indium arsenide, point defect Moᵢ
functional: HSE
remark: a lower state may be missing; a charge may not be stable; this method missed its lab check on levels
ZPL (h⁺ capture at q = +1): 0.23 eV

silicon carbide (space group P6₃mc), As_Si at the C core of the vacancy-type Frank partial, 4H polytype, b = 1/4[0001], line direction ⟨11-20⟩, fault plane (0001), lowest-energy core found, one defect every 12.3 Å along the line
functional: HSE06 on r²SCAN geometries
remark: not checked against measurements
lowest-formation-energy charge state in the dislocation core, E_F at midgap: 1 e
stable q (bulk site, E_F − E_V = E_g/2): 1 e
core-site defect level (+1/0) above bulk E_v: 1.84 eV

H_fcc/Ru(0001) at θ_H = 1, O atom (in C8H21HfO4; bonded to C and Hf; O-C 1.41 Å, O-Hf 1.94 Å; one of 2 alike) of reacted Hf(OEt)4 (turned into C8H21HfO4 (with H from the slab, on Ru)), adsorption density 0.63 nm⁻²
functional: RPBE ΔSCF on r²SCAN+rVV10 geometries
remark: not checked against measurements; other products may be lower
core-level O 1s binding-energy shift (relative to O bonded to C and Hf in gaseous Hf(OEt)4, a mean over 4 such atoms, after adding the adsorbate-free surface's work function): -0.99 eV

a-Ga-Zn-O (cation ratio Ga:Zn = 2:1), Ga atom (bonded to 5 O; 3.68 Å from the defect) at an O vacancy (charge 0; the missing O was bonded to 2 Ga and 1 Zn; nearest metals Ga at 1.4 Å, Zn at 1.7 Å, Ga at 1.8 Å, Zn at 3.3 Å and Ga at 3.5 Å)
functional: r²SCAN
remark: not checked against measurements; a learned potential made the glass; with the core hole its sign may differ
Ga 1s BE shift (initial state only) vs. mean Ga BE of the defect-free film: -0.14 eV
initial-state gallium 1s core-electron binding energy minus that of the same atom without the defect: 0.06 eV